{"formula": "asymmetric 46.4° grain boundary (12 -11 5)/(16 -3 -5) (Σ29) in CsCl-type RuAl", "xc": "r2SCAN", "largest Voronoi-vertex distance to the nearest nucleus [Å]": 2.18}
{"formula": "TiCl4 adsorbed on bare tetragonal SrTiO3(001), SrO-ended", "case": "coverage 0.83 per nm², intact", "xc": "HSE06-D3//r2SCAN+rVV10", "remark": "not checked against measurements; the real surface's reconstruction is left out; a bond of the surface opens", "adsorption energy (negative if bound) [eV]": -5.03}
{"formula": "reaction W(CH3C(CH2)(CH3)N)((CH3)3CN)(N(CH3)2)2* → W((CH3)3CN)(N(CH3)2)2* + CH3C(CH2)(CH3)N* on Si-terminated tetragonal WSi2(112)", "xc": "harmonic transition-state theory on optB88-vdW//rev-vdW-DF2", "remark": "the same calculation in rev-vdW-DF2 missed its lab check on barriers", "lg(k_fwd/s⁻¹) at 200 °C": -3.9, "lg(k_fwd/s⁻¹) at 300 °C": -1.1, "lg(k_fwd/s⁻¹) at 400 °C": 0.8, "lg(k_rev/s⁻¹) at 300 °C, site-normalised, unit coverages": -10.0}
{"formula": "isolated slab with 6 metal-atom layers built from bulk ferroelectric Pca21 ZrO2 in the (100) orientation", "case": "polar axis c, 1×2 cell, bare, doped with 2 Al for Zr and 1 O vacancy per 51 Å² cell, dopants in the second cation layer", "xc": "r2SCAN on r2SCAN+rVV10 geometries", "remark": "not checked against measurements; the doped film is only metastable", "ΔE_sol vs. corundum and monoclinic ZrO2 [eV per Al]": 0.762, "vacuum-level offset of the doped film minus that of the undoped film (dopant-side face relative to the opposite face) [eV]": -0.12}
{"formula": "gas-phase dissociative ionization e⁻ + MoO2Cl2(NHMe2) → MoO2Cl(NHMe2)⁺ + Cl + 2 e⁻", "xc": "PBE0-D3(BJ)//ωB97X-D3(BJ)", "remark": "not checked against measurements", "0 K thermochemical threshold energy [eV]": 10.49}
{"formula": "gas-phase dissociative electron attachment e⁻ + GeMeBr → GeMe + Br⁻", "xc": "PBE0-D3(BJ)//ωB97X-D3(BJ)", "remark": "not checked against measurements", "0 K thermochemical threshold energy [eV]": 0.34}
{"formula": "SnO2 (P42/mnm) with Bi on 2.08% of the Sn sites (5.7×10²⁰ cm⁻³)", "case": "periodic array of neutral dopants, at the undoped r2SCAN lattice, no spin-orbit coupling", "xc": "TASK on r2SCAN geometries", "remark": "not checked against measurements", "theoretical mean energy of the majority-spin Bi s level in the gap (above the valence band edge) [eV]": 1.60, "theoretical bottom of the majority-spin Bi s level in the gap (above the valence band edge) [eV]": 1.50, "theoretical top of the majority-spin Bi s level in the gap (above the valence band edge) [eV]": 1.62, "filling of the majority-spin Bi s level in the gap [%]": 100, "share on Bi of the majority-spin Bi s level in the gap [%]": 32}
{"formula": "amorphous phase of In-Ga-Zn-O with 2:1:2 cation stoichiometry", "case": "O atom (bonded to 1 In, 1 Ga and 1 Zn; 2.72 Å from the defect) at an O vacancy holding one H (charge -1; as H on metal; the missing O was bonded to 2 In and 2 Zn; nearest metals Zn at 2.0 Å, In at 2.1 Å, In at 2.3 Å, Zn at 2.4 Å and Ga at 2.7 Å)", "xc": "r2SCAN", "remark": "such values missed their lab check; a learned potential made the glass; it may ionize in a larger cell; metals trap two of the electrons, and in HSE06 such forms are almost never as stable as charge +1", "¹⁷O quadrupole coupling constant (C_Q) [MHz]": 5.50, "EFG asymmetry parameter η": 0.14}
{"formula": "clean Cu(111) single-crystal surface", "case": "ordered monolayer of the thiol C7H8S (R-SH → RS* + ½ H2, R = benzyl), 5.21 molecules per nm², 2 per cell", "xc": "BEEF-vdW on rev-vdW-DF2 geometries", "remark": "this kind of calculation missed its lab check; without the metal adatoms that real thiolates bind; such changes were mostly too negative", "work function shift relative to the uncoated surface [eV]": -1.13}
{"formula": "interstitial B in a stack of amorphous SiO2 between Ru(0001) electrodes with 1.1 more O per nm²", "case": "1.4 Å from the electrode's outer plane at interface 1, 10.5×10¹³ per cm²", "xc": "HSE06", "remark": "one site in one model; run without spin; not checked against measurements", "formation energy at the electrode's Fermi level (against α-rhombohedral B) [eV]": -1.55}
{"formula": "H_i in a-Ga-Zn-O (Ga:Zn = 5:1)", "xc": "HSE06 (relaxed in HSE06)", "remark": "a learned potential made the glass; not checked against measurements", "σ of the lowest one-hop proton barrier to another O over sites, charge +1 [eV]": 0.22, "σ of the lowest single-hop Em over sites (H transfer from metal to metal, charge -1) [eV]": 0.34, "SD over sites of the lowest one-hop barrier from H on a metal to a hydroxyl, charge state -1 [eV]": 0.34}
{"formula": "gaseous Co(O2CH)", "case": "name: (formato)cobalt", "xc": "ωB97M-V//ωB97X-D3(BJ)", "ΔE for cation relaxation from the neutral equilibrium structure [eV]": -0.24, "anion energy change on relaxation from the neutral geometry (with rearrangement) [eV]": -0.26}
{"formula": "near-interface regular oxygen atom, a-Al2O3 on a-InGaZnO4", "case": "3.8 Å into the amorphous InGaZnO4 from interface 1, total charge +1, reaction: O-H → H on another O, sought towards the channel's middle", "xc": "HSE06 + transition-state theory with a kT/h prefactor", "remark": "one path at one site in one model; the reactants have a lower arrangement; not checked against measurements", "common logarithm of the forward rate coefficient in s⁻¹, with zero-point correction, at 125 °C": 7.6, "common logarithm of the forward rate coefficient in s⁻¹, with zero-point correction, at 400 °C": 10.0}
{"formula": "amorphous SiO2 with 4.1 Si-CH3 per nm²", "case": "etch step (*O)3Si(CH3) + H2O(g) → (*O)2Si(CH3)(OH) + *OH (H2O breaking the Si-O back bond), at the Si that starts bonded to O at 1.61, O at 1.64, O at 1.66 and C at 1.84 Å, whose 1.66 Å bond breaks, 1.45 nm² cell", "xc": "r2SCAN+rVV10", "remark": "may include the release of crowding strain; one patch of a glass that a learned potential made; one site of one small amorphous model", "change in outward dipole moment per cell from the initial surface to the adsorbed products [e Å]": 0.18}
{"formula": "am-Al2O3 with a surface OH concentration of 7.2 per nm²", "case": "C atom (bonded to H and 2 C; C-C 1.41 Å; one of 3 alike) of intact adsorbed MgCp2, coverage 0.90 per nm²", "xc": "r2SCAN on r2SCAN+rVV10 geometries", "remark": "one small patch, and a learned potential made the glass; the surface is metastable, as it has a lower form; partly dissociated, with a bond stretched by over 18%; a bond of the surface opens", "ground-state partial charge on C from Bader analysis [e]": 0.01, "final-state partial charge on C from Bader analysis, including the charge of the core hole [e]": -1.24, "change in adsorbate Bader electron population from the ground state to the core-hole state (overestimates electron transfer)": 0.11, "full span of initial-state C 1s XPS shifts within the set of like atoms (highest − lowest) [eV]": 0.14}
{"formula": "bare W(110)", "case": "reaction [C2H3O2]* + Ru(EtCp)2 → EtCp* + [C2H3O2]Ru(EtCp)* (Ru(EtCp)2 = bis(ethylcyclopentadienyl)ruthenium) at a full inhibitor layer of acetic acid (bound by AcOH → C2H3O2* + ½ H2; 7.4 per nm²), 1.48 nm² cell, gas at 10 Pa", "xc": "transition-state theory on rev-vdW-DF2//r2SCAN+rVV10", "remark": "not checked against measurements; from a constrained structure, not a true saddle; with estimated vibrations", "log10(k/s⁻¹) from the adsorbed state at 250 °C": -78.4}
{"formula": "amorphous InGaZnO4", "case": "In atom (with a share of the trapped electrons; neighbours O at 2.12, 2.14, 2.27 and 2.44 Å; nearest metal In at 2.81 Å; 1.73 Å from the defect) at an O vacancy (charge 0; the missing O was bonded to 2 In and 1 Zn; nearest metals In at 1.7 Å, In at 2.0 Å, Zn at 2.6 Å, Ga at 3.4 Å and Ga at 3.7 Å)", "xc": "HSE06 on r2SCAN geometries", "remark": "such values missed their lab check, which had only other elements; a learned potential made the glass", "QCC C_Q for In-115 [MHz]": -380, "EFG asymmetry parameter η": 0.30}
{"formula": "gas-phase reaction Si3H8 → SiH3SiH + SiH4", "xc": "r2SCAN-D4//PBE0-D3(BJ)", "remark": "the program warned about an electronic state", "heat of reaction, ΔH, at 298 K [kJ/mol]": 246.2}
{"formula": "aqueous Si(NHSiH3)2(OH)-OSiH3 + HF + H3O⁺ reaction (Si–O cleavage, silicon oxynitride cluster model)", "case": "3 further explicit waters, etchant at 1 mol/L, its parts already together, associative path", "xc": "LC-ωPBE-D3(BJ)/SMD//B3LYP-D4", "remark": "this method missed its lab check", "ΔG(separated reactants → adduct IM3) at 25 °C [kJ/mol]": -36.8, "Gibbs free energy change from the separated reactants to the fourth intermediate (an adduct) at 25 °C [kJ/mol]": -7.3, "ΔG of TS5 (Si–O cleavage) vs. separated reactants at 25 °C [kJ/mol]": 10.8, "product-complex free energy at 25 °C, referenced to the free reactants [kJ/mol]": -13.4}
{"formula": "surface reaction cyclo[CH2CH2CHCHCH](ads) → CpH(ads) + H(ads) on Co/Si-terminated CoSi2(110)", "xc": "harmonic transition-state theory on rev-vdW-DF2", "remark": "this method missed its lab check on barriers; the barrier may be too low, as DFT didn't follow the whole path", "lg(k_fwd/s⁻¹) at 200 °C": 6.9, "lg(k_fwd/s⁻¹) at 300 °C": 7.9, "lg(k_fwd/s⁻¹) at 400 °C": 8.5, "lg(k_rev/s⁻¹) at 300 °C, site-normalised, unit coverages": 7.1}
{"formula": "gaseous HfMeF", "case": "name: fluoro(methyl)hafnium", "xc": "CCSD(T)//ωB97X-D3(BJ)", "remark": "not checked against measurements; spin-contaminated", "VDE (anion) [eV]": 0.70}
{"formula": "orthorhombic dinickel silicide", "sg": "Pnma, #62", "case": "0.2 at.% excess Ni", "xc": "PBEsol + transition-state theory with r2SCAN vibrations", "remark": "the same calculation in r2SCAN missed its lab check on diffusion in compounds; a lower path may exist", "local Arrhenius slope −kB ∂ln D/∂(1/T) at 300 °C for net-transport, non-tracer D of Si along c [eV]": 2.72, "log10 of the mass-transport (non-tracer) diffusion coefficient of Si along the c axis in cm²/s at 100 °C": -39.4, "log10 of the mass-transport (non-tracer) diffusion coefficient of Si along the c axis in cm²/s at 300 °C": -26.6, "log10 of the mass-transport (non-tracer) diffusion coefficient of Si along the c axis in cm²/s at 400 °C": -23.0}
{"formula": "gaseous SnMe3(CF3)", "case": "name: trimethyl(trifluoromethyl)tin", "xc": "B2GP-PLYP-D3(BJ)//ωB97X-D3(BJ)", "remark": "not checked against measurements; the ion is at best metastable", "VDE (anion) [eV]": 1.56}
{"formula": "gas-phase dissociation MoO2Cl2(SMe2) → MoO2Cl(SMe2) + Cl", "xc": "ωB97M-V//ωB97X-D3(BJ)", "remark": "not checked against measurements", "bond strength (BDE, 0 K) [eV]": 3.22}
{"formula": "first transition state in the aqueous oxidation of the Ge-Ge bond of GeH2F-GeH3 (a cluster model of germanium) by H2O2", "case": "3 further explicit waters, etchant at 1 mol/L, multistep oxidation; at this point: Ge-O forms and 2 H transfers", "xc": "B3LYP-D4/C-PCM", "Ge-Ge bond distance (bond to the leaving group) [Å]": 2.441, "modulus of the imaginary frequency ωi [1/cm]": 458, "forming Ge–O bond distance [Å]": 2.048, "forming bond–leaving group bond angle [degrees]": 88}
{"formula": "hydroxyl-covered monoclinic ZrO2(-111) with 4.5 bridged OH groups per nm²", "case": "band of the bend of OH bonded to two Zr (the 4th highest in wavenumber of 4 such; one mode per cell) at the reacting site after the step O-H* + MoO2Cl2 → O-MoO2Cl* + HCl, 1.3 nm² cell", "xc": "PBEsol", "remark": "not checked against measurements; the product may have lower forms", "out-of-plane IR intensity per cell [km/mol]": 17}
{"formula": "wurtzite aluminium nitride", "case": "vacant Al site neighboring H at an interstitial site (Va_Al–H_i), charge -1, spin 1/2, about Cs symmetry, nucleus: N with 4 Al at 1.89 to 1.90 Å, 2.88 Å from the atom with the most spin", "xc": "r2SCAN on HSE06 geometries", "remark": "in a test radical the isotropic part was over 25% off the all-electron value", "¹⁴N isotropic hyperfine coupling constant [MHz]": 4.55, "¹⁴N anisotropic hyperfine constant b (A∥ = a + 2b) [MHz]": 2.29}
{"formula": "CH3C* on Si/Ti-terminated Ti5Si3(0001)", "xc": "RPBE//rev-vdW-DF2", "remark": "the same calculation in rev-vdW-DF2 missed its lab check; the program warned about an electronic state", "formation energy (reference species: CH4(g), H2(g)) [eV]": 1.52}
{"formula": "interstitial-type O defect near the boundary of non-crystalline HfO2 on non-crystalline In3GaZn2O8", "case": "0.9 Å into the amorphous HfO2 from interface 1, bonded to 2 Hf + 1 O at charge +1, bonded to 1 Hf + 1 In + 1 Zn at charge -2", "xc": "HSE06", "remark": "one site in one model; a metastable level; this method missed its lab check", "thermodynamic charge-state transition energy (0/-1) measured from the valence band top of amorphous In3GaZn2O8 [eV]": 1.98, "depth of the (0/-1) defect level below the conduction band edge of amorphous In3GaZn2O8 [eV]": 0.28, "thermodynamic charge-state transition energy (0/-1) measured from the valence band top of amorphous HfO2 [eV]": 2.40, "depth of the (0/-1) defect level below the conduction band edge of amorphous HfO2 [eV]": 3.15, "thermodynamic charge-state transition energy (-1/-2) measured from the valence band top of amorphous In3GaZn2O8 [eV]": 1.21, "depth of the (-1/-2) defect level below the conduction band edge of amorphous In3GaZn2O8 [eV]": 1.05}
{"formula": "gas-phase reaction HfCp2Cl2 + C6H5OH → Hf(OC6H5)CpCl2 + CpH", "case": "second reactant: a molecular model of a phenolic hydroxyl; surface modeled: an oxidised carbon mask, or a resist", "xc": "PW6B95-D3(BJ)//ωB97X-D3(BJ)", "remark": "not checked against measurements", "reaction enthalpy ΔHr (298 K) [kJ/mol]": 6.1}
{"formula": "amorphous phase of In-Ga-Zn-O with 2:1:3 cation stoichiometry", "case": "O atom (bonded to 2 In and 2 Zn; 2.60 Å from the defect) at an O vacancy (charge +2; the missing O was bonded to 1 In, 1 Ga and 2 Zn; nearest metals Zn at 2.1 Å, Zn at 2.1 Å, In at 2.4 Å, Ga at 2.6 Å and In at 3.0 Å)", "xc": "r2SCAN", "remark": "such values missed their lab check; a learned potential made the glass", "¹⁷O quadrupole coupling constant (C_Q) [MHz]": 1.45, "EFG asymmetry parameter η": 0.22}
{"formula": "interstitial O at the coincidence interface of Al-terminated θ-CuAl2(001) with two sheets of graphene", "case": "one solute atom per 1.08 nm², matched at 3:20 surface cells, rotated by 15°, graphene strained by 3.5% and -0.4%", "xc": "rev-vdW-DF2", "remark": "the same calculation in r2SCAN missed its lab check; an idealized interface, with no sites tried inside the graphene", "Rice-Wang change in cleavage work per impurity atom (negative when embrittling), impurity left on the CuAl2 side of the cleaved interface [eV]": -0.07}